First-principles data

Within a search for surface states (r²SCAN), BaPt2S3 (P41212) (face: (1 1 0)) (remark: a learned potential puts a cut that couldn't be used 0.10 J/m² lower) is found to have a theoretical part of the gap that surface states fill of 0.94 eV, a theoretical reach of filled surface states into the gap of 0.17 eV and a theoretical reach of empty surface states into the gap of 0.77 eV.
The (100) surface of K3AsSe3 (P213) was studied in r2SCAN, where its surface energy equals 0.22 J/m².
NaSbSe2 (R-3m, no. 166) was studied in r²SCAN+rVV10, where its density equals 4.96 g/cm³, its energy above competing phases equals 23 meV/atom and its cohesive energy equals 3.06 eV/atom. Measurements on NaSbSe2 (β, NaCl type, high-temperature modification, Fm-3m) find a density of 4.73 g/cm³ (X-ray density).
Within r2SCAN, a neutral Va_In center in In5Pd2Sr (Immm, no. 71) is found to have a change of the net moment by a vacancy of 0.00 μB.
Within r2SCAN, MnPt7Ge2 (I4/mmm) is found to have a shear modulus of 63 GPa and a Young's modulus of 171 GPa.
Co5Fe4Ge (001) (C2/m, no. 12) was studied in r2SCAN, where its surface energy equals 2.46 J/m².
AlFe3Si2 (P6/mmm, no. 191) was studied in r2SCAN, where its density equals 5.15 g/cm³, its energy above competing phases equals 84 meV/atom, its cohesive energy equals 4.69 eV/atom and its states at Fermi level equals 0.28 per eV per atom.
Within RPBE, the (001) surface of Y4Fe3Al16 (P4/mmm) is found to have an adsorption energy of O by RPBE of -2.03 eV, an adsorption energy of NH2 by RPBE of -0.93 eV and an adsorption energy of O less that of NH2 by RPBE of -1.10 eV.